{"compound": "Ti₄ZrC₄", "space_group": "I4/m", "method": "r2SCAN", "D(E) averaged from about 0.2 eV below to about 0.2 eV above EF [states/eV per atom]": 0.278}